Crystal	Space group	Case	Method	Result
GST-124 (GeSb2Te4)	-	sheet, +1% uniaxial strain along a shortest lattice vector	DFT-PBE	strain energy 0.567 meV atom⁻¹; σ_2D (uniaxial, tensile positive) 0.813 N/m
Sn2SSe	Pmm2	+2% biaxial strain in the (001) plane, other dimensions held	r2SCAN+SOC	strain energy 7.187 meV atom⁻¹; average in-plane normal stress (+ tensile, − compressive) 2.154 GPa